bilayer of α-In2Se3-type In2S3 (fourfold side down) on α-In2Se3-type In2S3 (fourfold side up) in AcBbA BaAcB stacking, stacking sequence read from the bottom up, capital letters denote anions / rev-vdW-DF2 with spin-orbit coupling (remark: not checked against measurements; a layer's own planes slip at some shifts, so it may keep its form only by symmetry) / valence band maximum relative to the vacuum above (at 0.29 of the way from Γ to M): -7.184 eV / share of the valence band maximum on layer 1 from the bottom: 50 % / share of the valence band maximum on layer 2 from the bottom: 50 % / conduction band minimum relative to the vacuum above (at Γ): -6.277 eV / share of the conduction band minimum on layer 1 from the bottom: 50 % / share of the conduction band minimum on layer 2 from the bottom: 50 %